DFT results

HISS + transition-state theory with r²SCAN prefactors gives one H atom captured in an O vacancy in a-GaSnZnO_x (Ga:Sn:Zn = 1:2:4) (mean of the values at the individual sites) (remark: a learned potential made the glass; not checked against measurements) a log10 of the lowest-barrier hop's rate per second (charge +1, from H on metal to a hydroxyl, at 100 °C) of -7.0, a log10 of the lowest-barrier hop's rate per second (charge +1, from H on metal to a hydroxyl, at 250 °C) of -1.2 and a log10 of the lowest-barrier hop's rate per second (charge +1, from H on metal to a hydroxyl, at 400 °C) of 2.1.
r²SCAN+rVV10 on rev-vdW-DF2 geometries gives an ordered monolayer of the amine C12H27N (R-NH2 → RNH2*, R = dodecyl) on bare (110)-oriented RuO2 surface (1-molecule cell, 2.55 molecules/nm²) (remark: this kind of calculation missed its lab check; r2SCAN+rVV10's magnetism here may be an artefact; such changes were mostly too negative; without spin, though the layer may be magnetic) a change in work function on coating of -1.77 eV.